DFT results

Within PBE, WHfS₅ (space group I4mm) is found to have a density of states within about 0.2 eV of the Fermi level of 0.482 states/eV per atom.

Mo4SSeTe6 (space group Pm) (+1.5% uniaxial strain along [010], other dimensions held) was studied in r2SCAN, where its calculated band gap equals 0.7 eV.